Calculated properties

| formula | symmetry | case | theory | remark | E_f [eV] |
|---|---|---|---|---|---|
| Na2HgSe2 | I4/mmm | neutral Hg vacancy, 25-atom cell, from the pure elements | HSE06 | doubtful: it includes the strain energy of another functional's geometry | 3.07 |
| La3Ti4O12 | Amm2 | neutral interstitial hydrogen atom, 38-atom simulation cell, with respect to the elemental phases | WC | doubtful: it includes the strain energy of another functional's geometry | 0.26 |